DFT results

With r²SCAN, we obtain for YZr9O20 (P1) an E_above_hull of 70 meV atom⁻¹, a cohesive energy of 7.37 eV atom⁻¹ and a density of 5.90 g/cm^3.